First-principles data

- amorphous InGaZnO4 cooled from the melt at 3 K/ps, Zn atom (bonded to 5 O at 1.91 to 2.45 Å), quenched sample no. 1, free of defects: LAK on r²SCAN geometries (remark: such values missed their lab check; a learned potential made the glass; the sign means little, as η is near 1) electric quadrupole interaction constant C_Q(⁶⁷Zn) 19.0 MHz